First-principles data

TM predicts that Ca3O12SrZr4 [P-42m] (remark: doubtful: the cell and its end members may not have kept one structure) has an energy of mixing from SrZrO3 and CaZrO3 in the I4/mcm structure of 2.023 meV/atom.